crystal  symmetry  theory  remark  formation energy per atom [eV/atom]  experiment
LaHf2Ir2  I4/mmm  DFT-HSE06  doubtful: it includes the strain energy of another functional's geometry  -0.91  -
ordered GaAs0.4Sb0.6  Cm, #8  DFT-r2SCAN  -  -0.30  -
Co1 Ge3 La1  I4mm, #107  DFT-PBEsol  -  -0.69  -
In1 La1 Sc1 Zn1  P4_2/mmc, #131  DFT-HSE06  -  -0.34  -
Mn1 O8 Pt3  R-3m, #166  GAM  not the ground state; doubtful: it includes the strain energy of another functional's geometry  -0.41  -
La3NOS2  C2/m  MACE-MPA-0 (machine-learned potential)  -  -2.45  -
Sb1 Si1 Te2 Y4  P2/m, #10  DFT (LDA)  doubtful: it includes the strain energy of another functional's geometry  -1.27  -
Bi1 I6 In1 Rb2  R3, #146  DFT-r2SCAN  -  -1.17  -
P2 Se6 Sn3  P-3, #147  TM  -  -0.22  -
LaScNi2Ga2  P-3m1  SOGGA  doubtful: it includes the strain energy of another functional's geometry  -0.61  -
K1 Sb1 Sr1  P6_3/mmc, #194  MACE-MPA-0 (machine-learned potential)  -  -0.78  -
Cd1 Hg1 Se3 Zn1  Cm, #8  PET-OMat-S (machine-learned potential)  -  -0.50  -
MgIrCoAl  F-43m  DFT-r2SCAN  doubtful: it includes the strain energy of another functional's geometry  -0.49  -
Mn4Pt2CuAg  C222  SOGGA11  not the ground state  -0.08  -
Co1 Mn2 S4  C2/m, #12  DFT-r2SCAN  not the ground state; doubtful: the cell isn't fully relaxed  -0.77  -
Ca3 Hf1 N6 Zr2  C2/m, #12  DFT-r2SCAN  -  -1.79  -
MnFe11Pt4Pd2Ni2  I4mm  PET-OMat-S (machine-learned potential)  -  -0.07  -
Ag1 Bi1 Sn1  R-3m, #166  MACE-MPA-0 (machine-learned potential)  -  0.04  -
P1 Pd2  Cmc2_1, #36  PET-MAD-S 1.6 (machine-learned potential)  -  -0.44  -
Fe5 Mn3  Pmm2, #25  DFT (LDA)  doubtful: it includes the strain energy of another functional's geometry  -0.11  -
N3 Sc2 Y1  Pmmn, #59  BEEF-vdW  doubtful: it includes the strain energy of another functional's geometry  -1.79  -
Bi4 Ga3 Si1 Sn4  Cm, #8  DFT-HSE06  -  0.21  -
germanium disulfide-II  -  MACE-MPA-0 (machine-learned potential)  -  -0.32  GeS2 (phase not stated): formation enthalpy = -125.4 kJ/mol (298 K)
Al8 Pt4 Ru1 W1  C2/m, #12  PET-OMat-S (machine-learned potential)  -  -0.76  -